First-principles data

formula & case & theory & remark & result \\
\hline
polar orthorhombic (Pca21) HfO2 with Gd on 12.5% of the cation sites and compensating vacancies on 3.12% of the O sites & (111) film at +2% biaxial strain, one quasi-random Hf28Gd4O62 cell, single domain, axis 1 the long one and 3 along the polarization as counted from fluorite & DFT (PBEsol) & not checked against measurements & C11 245 GPa; C22 345 GPa; C33 352 GPa; C23 112 GPa; C13 75 GPa; C12 100 GPa \\
wurtzite ZnO with Cd on 25% of the cation sites & (0001) film at +1% biaxial strain, one quasi-random Zn36Cd12O48 cell, single domain & DFT (r2SCAN) & not checked against measurements & C11 184 GPa; C12 117 GPa; C13 104 GPa; C33 165 GPa; C44 34 GPa \\
wurtzite Zn0.67Mg0.33O with Al on 4.17% of the cation sites and compensating vacancies on 2.08% of the cation sites & stress-free, one quasi-random Zn29Mg16Al2O48 cell, single domain & r²SCAN+rVV10 & not checked against measurements & C11 201 GPa; C12 117 GPa; C13 103 GPa; C33 182 GPa; C44 42 GPa \\
wurtzite AlN with Ca on 18.8% of the cation sites and compensating vacancies on 6.25% of the N sites & stress-free, one quasi-random Al39Ca9N45 cell, single domain & DFT (PBEsol) & not checked against measurements & C11 256 GPa; C12 121 GPa; C13 93 GPa; C33 198 GPa; C44 82 GPa \\
polar orthorhombic (Pca2_1) Hf0.5Zr0.5O2, Y on 6.25% of cation sites, Ti on 3.12% of cation sites, compensating O vacancies on 1.56% of O sites & cell and ions relaxed to zero stress, single Zr15Hf14Y2TiO63 SQS cell, single-domain state, 1 along the long axis, 3 along P measured from the fluorite phase & r²SCAN+rVV10 & not checked against measurements & C11 369 GPa; C22 388 GPa; C33 387 GPa; C23 131 GPa; C13 116 GPa; C12 148 GPa \\
Y-doped wurtzite Ga0.75Sc0.25N with Y on 2.08% of cation sites & cell and ions relaxed to zero stress, one Ga35Sc12YN48 SQS cell, single ferroelectric domain & DFT (PBEsol) & not checked against measurements & C11 279 GPa; C12 134 GPa; C13 116 GPa; C33 245 GPa; C44 73 GPa \\
polar o-ZrO2 co-doped on the cation sublattice with Y (6.25%) and Ta (6.25%) & cell and ions relaxed to zero stress, single Zr28Y2Ta2O64 SQS cell, single-domain state, 1 along the long axis, 3 along P measured from the fluorite phase & hybrid DFT (HSE06) & not checked against measurements & C11 337 GPa; C22 396 GPa; C33 388 GPa; C23 129 GPa; C13 98 GPa; C12 129 GPa \\
Pca2₁ Hf0.5Zr0.5O2 with 12.5% Sn on the cation sites & cell and ions relaxed to zero stress, single Hf14Zr14Sn4O64 SQS cell, single-domain state, 1 along the long axis, 3 along P measured from the fluorite phase & hybrid DFT (HSE06) & not checked against measurements & C11 221 GPa; C22 385 GPa; C33 371 GPa; C23 112 GPa; C13 35 GPa; C12 84 GPa \\
Pca2₁ HfO2 with 12.5% Bi on cation sites, compensated by vacancies on 3.12% of O sites & cell and ions relaxed to zero stress, single Hf28Bi4O62 SQS cell, single-domain state, 1 along the long axis, 3 along P measured from the fluorite phase & DFT (LDA) & not checked against measurements & C11 317 GPa; C22 326 GPa; C33 330 GPa; C23 112 GPa; C13 102 GPa; C12 125 GPa \\
wurtzite AlN alloyed with Mg and Ta at 25% and 12.5% of the cation sites, respectively & cell and ions relaxed to zero stress, one Al30Mg12Ta6N48 SQS cell, single ferroelectric domain & DFT (r2SCAN) & not checked against measurements & C11 307 GPa; C12 127 GPa; C13 109 GPa; C33 235 GPa; C44 95 GPa \\
wurtzite Al0.67Sc0.33N with Mg on 2.08% of the cation sites and Ti on 2.08% of the cation sites & stress-free, one quasi-random Al30Sc16TiMgN48 cell, single domain & r²SCAN+rVV10 & not checked against measurements & C11 308 GPa; C12 151 GPa; C13 134 GPa; C33 197 GPa; C44 103 GPa \\
wurtzite AlN alloyed with Ga and La at 16.7% and 16.7% of the cation sites, respectively & cell and ions relaxed to zero stress, one Al32Ga8La8N48 SQS cell, single ferroelectric domain & r²SCAN+rVV10 & not checked against measurements & C11 279 GPa; C12 126 GPa; C13 101 GPa; C33 309 GPa; C44 77 GPa \\
polar orthorhombic (Pca2_1) ZrO2, Y on 6.25% of cation sites, Ga on 6.25% of cation sites, compensating O vacancies on 3.12% of O sites & cell and ions relaxed to zero stress, single Zr28Y2Ga2O62 SQS cell, single-domain state, 1 along the long axis, 3 along P measured from the fluorite phase & r²SCAN+rVV10 & not checked against measurements & C11 307 GPa; C22 385 GPa; C33 377 GPa; C23 130 GPa; C13 116 GPa; C12 138 GPa \\
wurtzite-type AlN with scandium on 41.7% of the cation sites, segregated to every second (0001) plane & Al28Sc20N48 periodic cell, no epitaxial constraint, relaxed lattice, free of domain walls & r²SCAN+rVV10 & - & C11 294 GPa; C12 131 GPa; C13 133 GPa; C33 218 GPa; C44 81 GPa \\
HfO2, polar orthorhombic phase (Pca21) & (111) thin film under +2% epitaxial strain, equal biaxial, single-domain, Cartesian 1 along the longest lattice vector, 3 along +P with fluorite as the zero of polarization & DFT (LDA) & not checked against measurements & C11 370 GPa; C22 403 GPa; C33 395 GPa; C23 127 GPa; C13 108 GPa; C12 138 GPa \\
w-Al0.75Sc0.25N with 6.25% O on the anion sublattice and 2.08% compensating vacancies on the cation sublattice & (0001) film, +2% biaxial strain, one Al35Sc12N45O3 SQS, single-domain & r²SCAN+rVV10 & not checked against measurements & C11 296 GPa; C12 127 GPa; C13 117 GPa; C33 203 GPa; C44 112 GPa \\